zincite (zinc oxide), Na replacing Zn paired with F replacing O, charge 0, Cs symmetry, atom: the defect's F, with 3 Zn and 1 Na as neighbours by r2SCAN => on-site IFC along the stiffest principal axis (rest of the lattice fixed) 5.98 eV/Å², on-site force constant along the intermediate principal axis (all other atoms fixed) 5.49 eV/Å², minimum principal value of the onsite force-constant tensor Φii (all other atoms clamped) 5.05 eV/Å²